formula	symmetry	system	lab value	method	result
(CH3Cl)2(Cl2)	P21/c	-	-	HSE06	calculated direct band gap 4.41 eV
HfNbCu2	Pm	-	-	r2SCAN	cell volume per atom 15.7 Å³ per atom
AuAl5Si4	P-4m2	-	-	r2SCAN	cell volume per atom 19.5 Å³ per atom
AgO	P21/c	-	formation enthalpy = -5.8 kcal/mol for Ag2O2 (298 K)	r2SCAN+U	ΔEf -0.23 eV atom⁻¹
PbTiO4	Pca21	-	-	r2SCAN+rVV10	cell volume per atom 11.6 Å³ per atom
Au2NbSbO6	C2/m	-	-	r2SCANh	calculated band gap 2.42 eV
PtSnO3(CO3)	P1	-	-	r2SCAN+rVV10	ΔEf -1.13 eV atom⁻¹
Ca5P3	Cmcm	-	-	HSE06	calculated band gap 0.00 eV
MgGaAlSnAs4	I-4	-	-	HSE06	calculated direct band gap 1.58 eV
Ti3Cr2MnGe3	Amm2	-	-	r2SCAN	elastic shear modulus 79 GPa; E-modulus 195 GPa
AlCr2TiN4	R-3m	-	-	r2SCAN	ΔEf -0.98 eV atom⁻¹
Ca2Ag2SiO5	C2/m	-	-	r2SCAN	magnetic moment per atom 0.00 μ_B/atom
ordered In0.75Al0.25Bi	P-43m	-	-	PBEsol	elastic shear modulus 17 GPa; E-modulus 44 GPa
HgThMoSe6	P1	-	-	r2SCAN+rVV10	ΔEf -0.94 eV atom⁻¹
MnRuCu3As	P4/nmm	-	-	r2SCAN	cell volume per atom 13.0 Å³ per atom
VCo4	I4/m	-	-	r2SCAN	bulk modulus B 197 GPa
AgHg4SbSe3	P-43m	-	-	r2SCAN+rVV10	cell volume per atom 28.5 Å³ per atom
Ba3YInSb4	P-43n	-	-	r2SCAN	ΔEf -1.09 eV atom⁻¹
BaFe2GeSe6	P4212	-	-	r2SCAN+rVV10	max. atomic moment 3.47 μB; net magnetization 0.00 T; energy by which FM order is favored over the best competing order -442 meV per magnetic atom
CsTiF3	P-6m2	-	-	r2SCAN	cell volume per atom 17.9 Å³ per atom
TaWTe5	C2/m	spin-restricted	-	r2SCAN+rVV10	density 8.84 g cm⁻³; E_coh per atom 4.40 eV atom⁻¹; electronic density of states at the Fermi level N(EF) 0.351 per eV per atom
magnesium thioindate (MgIn2S4)	P2/m	-	-	r2SCAN+rVV10	ΔEf -0.98 eV atom⁻¹
CrV2O3F3	Pmn21	-	-	r2SCAN+U	bulk modulus B 170 GPa
Y2Ni2S5	Pnma	-	-	r2SCAN+rVV10	cell volume per atom 17.8 Å³ per atom
BaTe2O7	Cmcm	-	-	a fit to the RPA's screening (on r2SCAN's bands)	inverse screening length 1.41 Å⁻¹
BiMg3O5	Pnnm	-	-	r2SCAN+rVV10	density 5.75 g cm⁻³; signed distance to the hull of all other phases (positive above) 60 meV/atom; E_coh per atom 4.82 eV atom⁻¹
ordered In2.5Al0.5O2	P-1	-	-	r2SCAN	ΔEf -1.57 eV atom⁻¹
SrLaTi2O5F	Pmc21	-	-	r2SCAN	elastic shear modulus 65 GPa; E-modulus 168 GPa
Mn3AgAsTe2	Imm2	-	-	r2SCAN+rVV10	elastic shear modulus 17 GPa; E-modulus 42 GPa
Zr2ZnN	Cmcm	-	-	r2SCAN	cell volume per atom 15.6 Å³ per atom
Ac2Ni3O9	I23	-	-	HSE06	magnetic moment per atom 0.00 μ_B/atom
Al3C2	R-3m	spin-restricted	-	r2SCAN	cell volume per atom 12.1 Å³ per atom